DFT results

We ran r2SCAN+D3(BJ) on Ta₈Se₃S (space group I4mm, No. 107) and found that its ΔEf is -0.57 eV atom⁻¹.
When FeCo3Ni12 (space group P4/mmm) is calculated with optPBE-vdW (remark: doubtful: it includes the strain energy of another functional's geometry), the ΔEf is 0.00 eV atom⁻¹.
When Y₄Al₂O (space group I4/mmm, No. 139) is calculated with SOGGA (remark: doubtful: it includes the strain energy of another functional's geometry), the ΔEf is -1.02 eV atom⁻¹.
We ran DFT (r2SCAN) on InGaTeS (space group Pm, No. 6) (remark: doubtful: it includes the strain energy of another functional's geometry) and found that its ΔEf is -0.52 eV atom⁻¹.